1. HfSiO4 (I41/amd, no. 141), La_Hf-Ti_Hf complex, charge +1, spin 1, about C1 symmetry, nucleus: Ti with 7 O at 1.91 to 2.10 Å, part of the defect, 3.03 Å from the atom with the most spin: DD-PBE0 on HSE06 geometries N↑ − N↓ in the atom's Voronoi cell -0.005 electrons
2. diamond cubic Si, Au_Si-Li_i complex, charge 0, spin 1, about C3v symmetry, nucleus: Au with 4 Si at 2.36 to 2.45 Å and 1 Li at 2.48 Å, part of the defect and with the most spin: PBEsol on HSE06 geometries (remark: the ground state is unsure) N↑ − N↓ in the atom's Voronoi cell 0.288 electrons
3. AlAs (F-43m, no. 216), Si_Al substitutional defect at a 30° Shockley partial with As core, Burgers vector 1/6⟨112⟩, line along ⟨110⟩, glide plane (111), core structure: glide set, with its core atoms paired along the line, one defect per 16.1 Å of line: HSE06 on r²SCAN geometries (remark: not checked against measurements; includes the potential of a charged line, which depends on the cell) Fermi level above the bulk VBM at which the defect at the core changes between charge states +1 and -1 1.04 eV
4. Ga-Zn-O in the amorphous phase (Ga:Zn at. ratio 2:1), 48 Ga atoms, no defects, quench #8: r²SCAN (remark: not checked against measurements; a learned potential made the glass) initial-state ΔBE(Ga 1s), avg. of the 38 atoms bonded to 4 O vs. avg. of all Ga 0.04 eV, initial-state ΔBE(Ga 1s), avg. of the 10 atoms bonded to 5 O vs. avg. of all Ga -0.14 eV
5. wurtzite ZnO (P63mc, no. 186), Ag_Zn-Mg_Zn complex, charge 0, spin 1/2, about C1 symmetry, nucleus: Mg with 4 O at 1.92 to 1.96 Å, part of the defect, 3.37 Å from the atom with the most spin: r²SCAN on HSE06 geometries ²⁵Mg quadrupolar coupling constant CQ -2.79 MHz, N↑ − N↓ in the atom's Voronoi cell -0.001 electrons
6. clean (110) surface of In0.5Ga0.5As, O atom (bonded to H and O, and to Ga of the surface) of intact adsorbed H2O2, θ = 0.69 nm⁻²: HSE06 ΔSCF on r²SCAN+rVV10 geometries (remark: its lab check passed, but had no case like this; the alloy is an ordered stand-in; at best metastable, as a reacted form is lower; less sure, as electrons probably drifted into a level that the hole pulls down) O 1s core ionization energy (relative to the vacuum level of the surface with no adsorbate, calibrated using one experimental peak) 538.87 eV
7. rhombohedral AlLaO3, Ti_Al, total magnetization (μB): 0 for q = +1, 1 for q = 0: r²SCAN (remark: such barriers missed their lab check, and real ones can be far lower) ΔEb for electron capture, q = +1 (classical, from potential energy curves along the configuration coordinate) 0.00 eV, activation barrier for capture of an electron at charge +1, Marcus model 0.00 eV, classical hole-capture energy barrier from the crossing of the configuration-coordinate curves, initial charge 0 1.90 eV, Marcus-theory energy barrier to hole capture, initial charge 0 1.97 eV
8. diamond (C), Se_C, charge +1, spin 1/2, about Cs symmetry, nucleus: Se with 4 C at 1.79 to 1.84 Å, part of the defect and with the most spin: HSE06 (remark: the isotropic part lacks core polarization; in a test radical the isotropic part was over 25% off the all-electron value) ⁷⁷Se A-tensor principal component of least magnitude 1393 MHz, intermediate-magnitude principal value of the ⁷⁷Se hyperfine tensor 1400 MHz, selenium-77 hyperfine interaction tensor eigenvalue with the largest absolute value 1849 MHz
9. w-AlN, Ca_Al-H_i complex, charge 0, atom: Ca with 5 N at 2.19 to 2.94 Å, part of the defect: r²SCAN ΔSCF (remark: such values missed their lab check, which had only other elements) Ca 2p binding energy minus that of calcium substituting for aluminum in charge state -1 1.13 eV, initial-state Ca 2p binding-energy shift with respect to the Ca_Al defect with charge -1 1.12 eV, core-hole screening contribution to the Ca 2p binding-energy shift with respect to substitutional Ca_Al with charge -1 0.01 eV
10. Ir at the coincidence interface of Cu(111) with bcc Ta(110), area per solute 0.78 nm², surface cell ratio 14:10, relative rotation 10.2°, residual Ta strain 3.1% / -2.7%: GGA-PBEsol (remark: the same calculation in r2SCAN missed its lab check; an idealized interface, with no sites tried inside the Ta; the conductor would break within itself first) Rice-Wang change in work of separation per solute atom, solute on the Ta fracture surface (negative if embrittling) 0.19 eV
11. CH3O adsorbed on Mo(110) precovered with 6.2 I per nm², 1.12 nm² cell: optB88-vdW//rev-vdW-DF2 (remark: the same calculation in rev-vdW-DF2 missed its lab check on clean surfaces) reaction energy to form it from the gases CH4, H2O and H2 -0.26 eV, coverage-induced change in adsorption energy from the clean surface (positive if weaker) 0.38 eV
12. cassiterite (SnO2), Tc_Sn, charge +2, spin 1/2, about D2h symmetry, nucleus: Sn with 6 O at 2.04 to 2.14 Å, 3.21 Å from the atom with the most spin, mean of 2 alike: r²SCAN on HSE06 geometries N↑ − N↓ in the atom's Voronoi cell 0.019 electrons
13. Cu diffusion along the Σ11 (332)[1-10] symmetric tilt grain boundary in fcc Al: RPBE (remark: the same calculation in r2SCAN missed its lab check) activation energy Q for diffusion parallel to [1-10], incl. any defect formation 0.52 eV, activation energy Q for diffusion parallel to [11-3], incl. any defect formation 1.21 eV
14. gaseous ZnEt2(py), name: diethyl(pyridine)zinc: binary-encounter-Bethe (BEB) theory on G0W0 levels//ωB97X-D3(BJ) (remark: not checked against measurements) electron-impact TICS at 50 eV 26.6 Å², electron-impact TICS at 70 eV 28.4 Å², electron-impact TICS at 100 eV 27.9 Å², electron-impact TICS at 200 eV 22.9 Å², electron-impact TICS at 500 eV 13.9 Å², electron-impact TICS at 1000 eV 8.63 Å²
15. GaInZnO4 (R3m, no. 160), Ge_Zn, modeled as ordered, q = +2 defects at 1E20/cm³, no phonon scattering by electrons or holes: HSE06 (partly with r²SCAN force constants) + T-matrix and Boltzmann transport (remark: the same calculation in r2SCAN missed its lab check on dopants that give free carriers; the defect's scattering is probably a little low; the real, disordered material conducts heat much less well) mean defect-induced phonon scattering rate at 0.5 THz 0.024 ns⁻¹, mean defect-induced phonon scattering rate at 1 THz 0.58 ns⁻¹
16. AlHI2* → AlI2* + H* step on a θ-CuAl2(101) slab with mixed Al/Cu termination: optB88-vdW//rev-vdW-DF2 (remark: this method puts whole depositions too far uphill) ΔE_rxn (species adsorbed separately) -0.07 eV